Simulation summary

HSE predicts that Si dangling-bond defect of the Si_2O≡Si type near the interface of SiO$_{2}$ on Si(001) (1.2 Å into the Si from interface 1, total charge 0, reaction: Si-H + HCl → Si-Cl + H2) (remark: one path at one site in one model; the reactants have a lower arrangement; not checked against measurements) has an energy of the initial state relative to the neutral passivated site alone and HCl in the gas of 0.72 eV.
r²SCAN predicts that a Si dangling bond (backed by two Si and one Ge, a model of the Pb1 centre) near the interface of SiO2 on Si0.75Ge0.25(001) strained to Si (1.0 Å into the Si0.75Ge0.25 from interface 1, total charge 0, reaction: Si-H + HCl → Si-Cl + H2) (remark: one path at one site in one model; not checked against measurements) has an energy of the initial state relative to the neutral passivated site alone and HCl in the gas of 0.62 eV, an energy of the transition state relative to the neutral passivated site alone and HCl in the gas of 1.75 eV, an energy of the final state relative to the neutral passivated site alone and HCl in the gas of 0.83 eV and a reaction energy from separated reactants to separated products of 0.06 eV.